Simulation summary

cubic InAl₃As₄ in No. 215, aluminum-site calcium (CaAl), alloy with an ordered atomic arrangement | DD-RSH-CAM | nearest-neighbour Ca–As distance, charge state 0 2.77 Å | Ca displacement from the ideal lattice site, charge state 0 0.34 Å | nearest-neighbour Ca–As distance, charge state -1 2.76 Å | Ca displacement from the ideal lattice site, charge state -1 0.04 Å
hexagonal La2O3 in P-3m1, Cr on La's site, net spin 3 μB at charge 0 and 4 μB at charge -1 | r²SCAN | configuration coordinate displacement ΔQ for the 0/-1 transition 9.09 amu^½ Å | ΔR_max between charge states 0 and -1 0.90 Å